dysprosium platinum arsenide DyPtAs (P6$_3$/mmc, No. 194) | HSE06 (remark: 4f levels left out) | calculated E$_{gap}$: 0.00 eV
K4CePu3O12 (P-1) | HSE06 | calculated E$_{gap}$: 2.41 eV
rubidium magnesium chromium fluoride RbMgCrF$_6$ (Imma, No. 74) | r²SCAN+U | calculated E$_{gap}$: 3.36 eV
Mo2 O13 P3 (P2$_1$/c, No. 14) | HSE06 | calculated E$_{gap}$: 0.99 eV